DFT results

Formula  System  Functional  Remark  Result
aqueous Ge-O scission with F⁻ as the etching species (Ge(OH)-OGeOH cluster for GeO)  3 further explicit waters, etchant at 1 mol/L, associative path  ωB97M-V/SMD//B3LYP-D4  this method missed its lab check; no saddle was found, so a constrained structure stands in for it; in ωB97M-V/SMD it lies below a neighboring minimum, so is no barrier from that side  G_rel of the 1st TS (forming Ge–O bond, 25 °C, zero at separated reactants) 24.0 kJ mol⁻¹
HF-mediated In–As bond scission in the InAs model cluster In(OH)₂(H₂O)-AsH₂ in water  4 further explicit waters, etchant at 1 mol/L, a path on which the metal first binds the new group  ωB97M-V/C-PCM//B3LYP-D4  this method missed its lab check; no saddle was found, so a constrained structure stands in for it; includes the metal's uptake of water; the metal may hold too few waters  G_rel of the 1st TS (forming In–F bond, 25 °C, zero at separated reactants) 8.6 kJ mol⁻¹